Simulation summary

$\mathrm{Ni_{i}}$ in sapphire (Al$_{2}$O$_{3}$) (charge +3, spin 1/2, about Ci symmetry, nucleus: Al with 6 O at 1.80 to 2.12 Å, 2.85 Å from the atom with the most spin, mean of 2 alike) was studied in r2SCAN on HSE06 geometries (remark: the isotropic part lacks core polarization), where its isotropic ²⁷Al HFCC equals -3.62 MHz and its b(²⁷Al) = (A$_{∥}$ − A$_{iso}$)/2 equals 0.71 MHz.
Within DFT-HSE06, the $\mathrm{Ti_{Al}}$–$\mathrm{O_{N}}$ center in AlN (aluminum nitride) (charge +1, spin 1/2, about Cs symmetry, nucleus: Al with 3 N at 1.85 to 1.88 Å and 1 O at 1.93 Å, 3.08 Å from the atom with the most spin) (remark: the isotropic part lacks core polarization) is found to have an isotropic ²⁷Al HFCC of 4.21 MHz and a b(²⁷Al) = (A$_{∥}$ − A$_{iso}$)/2 of 0.53 MHz.